Simulation summary

Ti3VO8 (space group C2/m, no. 12), [010] axis strained uniaxially by -1.5% | r2SCAN (remark: doubtful) | density of states within about 0.4 eV of the Fermi energy 0.173 states/eV per atom | spin polarisation in the vicinity of the Fermi level 93.44 %